Calculated properties

When InGaO₃ (R3c) (-0.75% (0001) biaxial strain) is calculated with PET-MAD-S 1.6 (machine-learned potential), the lattice thermal conductivity (κxx + κyy + κzz)/3 at 300 K is 12.65 W/m-K, the phonon thermal conductivity perpendicular to the c-axis at 300 K is 12.38 W/m-K, the κL along the c axis at 300 K is 13.20 W/m-K and the direction-averaged lattice contribution to the thermal conductivity at 300 K with every element isotopically pure is 12.70 W/m-K.

We ran PBEsol on Ga₂Al₃O₈ (C2/m) and found that its electronic density of states near the Fermi level (within about 0.4 eV) is 0.384 states/eV per atom, its isotropic shear modulus μ (Hill approximation) is 80.39 GPa, its Young's modulus E in the Hill approximation is 210.2 GPa, its Poisson's ratio (Hill) is 0.307, its polycrystalline longitudinal elastic wave velocity vl is 7.960 km/s and its isotropic aggregate VS is 4.201 km/s.

We ran PBEsol on ordered CaS₀.₇₅Se₀.₂₅ (P4/mmm) (at 1 GPa) and found that its εs is 11.7.

When Mg₄SSeTe₂ (Amm2) is calculated with PBEsol, the computed direct gap Eg,dir is 1.754 eV.

We ran HSEsol on WMoPtNi (Pmmm) and found that its atomic volume is 13.7 A^3/atom.

We ran r2SCAN on CrCuTe₄ (P2/m) (+3% (100) biaxial strain) and found that its cell parameter a is 5.551 Å, its lattice constant b is 4.088 Å, its unit-cell parameter c is 7.455 Å, its D_calc is 6.144 g/cm3, its mean nearest-neighbour distance is 2.686 Å and its minimum distance from Cu to its nearest neighbors is 2.599 Å.

We ran r2SCAN on thortveitite-type indium pyrosilicate and found that its mean bond length at the In site for 6-fold coordination is 2.180 Å.

When InAuSn (I4/mmm) is calculated with HSE06, the computed energy band gap is 0.00 eV.

When ordered Sr₀.₇₅Ca₀.₂₅O (Cmmm) is calculated with AM05, the computed energy band gap is 3.21 eV.

We ran r2SCAN on MgZn₄SeTe₄ (Imm2) (under uniaxial strain of -2.4% in the [001] direction) and found that its distance from Zn to its farthest first-shell neighbor is 2.642 Å and its ⟨ε⊥⟩ is 0.895 %.

We ran PBEsol on Rh₂PtCu₃ (Amm2) (applied [100]–[010] shear of +4.5%) and found that its computed energy band gap is 0.00 eV.

We ran r²SCAN+SOC on In6AsPS4 (C2/m) and found that its formation energy per atom is -0.47 eV/atom.